DFT results

## 3C-SiC, boron interstitial migration, singly positive
RPA+ on HSE06's orbitals results
remark: The lowest form's or the saddle's largest moves, in the smaller cell and then in HSE06, add up to over 0.8 Å, so HSE06's value is less sure; this method missed its lab check
energy barrier for migration in three dimensions: 1.03 eV